H-terminated Si(110) (one H per surface Si atom), etch step (*Si)(*SiH)SiBr2 + Br2(g) → (*SiH)SiBr3 + *SiBr (Br2 breaking the Si-Si back bond; once the site has reacted with 1 HBr), computational cell spanning 1.25 nm² in the surface plane
functional: r2SCAN+rVV10
remark: the group breaks off before the etchant binds
change in outward dipole moment per cell from the initial surface to the transition state: -0.17 e Å

H-terminated Si0.5Ge0.5(100)-(2×1) with one H per dimer atom, etch step (*Ge)(*Si)(*SiH)GeF + HF(g) + H2O(g) → (*Si)(*SiH)GeF2 + *GeH + H2O(g) (HF breaking the Ge-Ge back bond, with H2O as the proton's relay), bond cleavage at the Ge initially bound to F (1.77 Å), Si (2.40 Å), Si (2.47 Å) and Ge (2.44 Å), the broken bond being 2.44 Å long, 1.22 nm² cell
functional: r2SCAN+rVV10
remark: one random arrangement of the alloy
change in supercell dipole along the outward surface normal, from the pre-reaction surface to the post-reaction surface free of gaseous products: -0.16 e Å

bare β-Ga2O3(010), etch step CH3F(g) → CH3 (on 1 O) + F (on 2 Ga), with the surface's Ga-O parted (CH3F breaking its C-F bond), 1.37 nm² cell
functional: r2SCAN+rVV10
remark: the surface is metastable, as it has a lower form
μ⊥(products adsorbed) − μ⊥(initial surface) per cell, positive toward the vacuum: 0.26 e Å

bare (110) surface of InAs, etch step CH3F(g) → CH3 (on 1 As) + F (on 1 In) (CH3F breaking its C-F bond), computational cell spanning 1.57 nm² in the surface plane
functional: r2SCAN+rVV10
change in outward dipole moment per cell from the initial surface to the transition state: 0.00 e Å
μ⊥(products adsorbed) − μ⊥(initial surface) per cell, positive toward the vacuum: -0.11 e Å

F/NH-terminated a-Si3N4 (4.3 F/nm², 4.3 NH/nm²), etch step H(g) → H (on the site's neighbour N), with none of the surface's bonds parted (the first reaction of H• near the Si-N back bond (to *NH) of (*N)2(*NH)SiF), near the site: one N that starts bonded to H at 1.01, Si at 1.69 and Si at 1.71 Å, 1.16 nm² cell
functional: r2SCAN+rVV10
remark: its edge-sharing tetrahedra may be unusually reactive; one patch of a glass that a learned potential made; one site of one small amorphous model; the surface is metastable, as it has a lower form
μ⊥(products adsorbed) − μ⊥(initial surface) per cell, positive toward the vacuum: 0.06 e Å

hydroxylated α-Al2O3 (0001) with a bridging OH density of 15.3 nm⁻², reaction O-H* + Al(acac)3 → O-Al(acac)2* + Hacac (first ligand exchange), calculated in a cell of 1.37 square nanometers
functional: r2SCAN+rVV10
remark: crowded by its periodic images; other bonds change too
change in outward dipole moment per cell from the initial surface to the transition state: 0.29 e Å
Hirshfeld net atomic charge of the reacting hydrogen in the activated complex: 0.11 e
Hirshfeld net atomic charge of the reacting aluminum in the activated complex: 0.45 e

bare diamond(100), with symmetric dimers (2×1), etch step NF3(g) → F (on 1 C) + NF2 (near the surface, with no covalent bond to it) (NF3 breaking its N-F bond), 1.01 nm² cell
functional: r2SCAN+rVV10
remark: r2SCAN+rVV10's magnetism here may be an artefact
change in outward dipole moment per cell from the initial surface to the transition state: 0.01 e Å

adsorbate-free AlAs(001)-c(4×4)β, reaction PH3(g) → PH2* + H* (dissociative adsorption) at the two atoms of one dimer (bare As and bare As), middle dimer in the block, 1.28 nm² in-plane cell
functional: r2SCAN+rVV10
change in outward dipole moment per cell from the initial surface to the transition state: 0.30 e Å
Hirshfeld net atomic charge of the reacting phosphorus in the activated complex: 0.03 e
Hirshfeld net atomic charge of the reacting hydrogen in the activated complex: -0.01 e

H-terminated Ge(111) (one H per surface Ge atom), etch step (*Ge)GeH(OH)2 + H2O(g) → *GeH + GeH(OH)3(g) (H2O breaking the last Ge-Ge back bond), computational cell spanning 1.25 nm² in the surface plane
functional: r2SCAN+rVV10
change in outward dipole moment per cell from the initial surface to the transition state: 0.49 e Å
Hirshfeld (stockholder) charge of the reacting oxygen atom in the activated complex: -0.15 e
Hirshfeld (stockholder) charge of the reacting hydrogen atom in the activated complex: 0.10 e
change in supercell dipole along the outward surface normal, from the pre-reaction surface to the post-reaction surface free of gaseous products: 0.03 e Å

H/Si(001)-(2×1) surface subjected to −3.0% in-plane biaxial strain, neutral N atom on Si's site, calculated in a cell of 2.22 square nanometers
functional: r2SCAN+rVV10
remark: includes a rearrangement of the surface
change in the cell's outward dipole (with N in the top atomic layer, from the slab with N in the ninth atomic layer): 0.38 e Å
change in the cell's outward dipole (with N in the third atomic layer (between the dimer rows), from the slab with N in the ninth atomic layer): 0.00 e Å
change in the cell's outward dipole (with N in the third atomic layer (under a dimer row), from the slab with N in the ninth atomic layer): -0.02 e Å
change in the cell's outward dipole (with N in the fourth atomic layer (between the dimer rows), from the slab with N in the ninth atomic layer): -0.01 e Å
change in the cell's outward dipole (with N in the fourth atomic layer (under a dimer row), from the slab with N in the ninth atomic layer): 0.06 e Å
change in the cell's outward dipole (with N in the sixth atomic layer, from the slab with N in the ninth atomic layer): -0.01 e Å

amorphous SiO2 with 4.1 F per nm², etch step (*O)SiF3 + CH3F(g) → *OCH3 + SiF4(g) (CH3F breaking the last Si-O back bond; once the site has reacted with 2 HF), at the Si that starts bonded to F at 1.56, F at 1.57, F at 1.57 and O at 1.60 Å, whose 1.60 Å bond breaks, 1.45 nm² cell
functional: r2SCAN+rVV10
remark: one patch of a glass that a learned potential made; one site of one small amorphous model; the surface is metastable, as it has a lower form
change in outward dipole moment per cell from the initial surface to the transition state: 0.65 e Å
change in supercell dipole along the outward surface normal, from the pre-reaction surface to the post-reaction surface free of gaseous products: 0.05 e Å

clean InP(110) surface, reaction As(CH3)3(g) → As(CH3)2* + CH3* (dissociative adsorption; As(CH3)2 goes to the P atom and CH3 to the In atom) at two bonded surface atoms (bare In and bare P), calculated in a cell of 1.47 square nanometers
functional: r2SCAN+rVV10
change in outward dipole moment per cell from the initial surface to the transition state: 0.55 e Å
product-state change in the outward cell dipole, referenced to the surface before the step: 0.33 e Å

(10-10) face of AlN, otherwise bare, reaction C2H5* + H* → C2H6(g) (recombinative desorption) at two top atoms that face each other across a trough (Al-C2H5 and N-H), calculated in a cell of 1.23 square nanometers
functional: r2SCAN+rVV10
Δμ⊥ per cell after the step vs. the surface before it (positive outward, any gas product removed): 0.07 e Å

clean (-111) face of m-HfO2, reaction SiH3(NiPr2) → SiH3* + NiPr2* (dissociative adsorption), calculated in a cell of 1.31 square nanometers
functional: r2SCAN+rVV10
product-state change in the outward cell dipole, referenced to the surface before the step: 0.18 e Å